Simulation summary

| compound | symmetry | theory | result | experiment |
|---|---|---|---|---|
| CdSiP2 | #115 | mTASK | onset of the high-absorption region (α ≥ 10/μm) 3.459 eV; power reflection coefficient at 589 nm 23.89 %; real part of the complex refractive index at 589 nm 2.901; optical extinction coefficient at a wavelength of 589 nm 0.163; real part of the complex refractive index at 193 nm 2.138; optical extinction coefficient at a wavelength of 193 nm 2.447 | CdSiP2 (I-42d): refractive index 3.414 (at 632.8 nm, in the basal plane, 300 K) |
| Au2CuBi | P4/mmm | r2SCAN | heat of formation 0.08 eV per atom | - |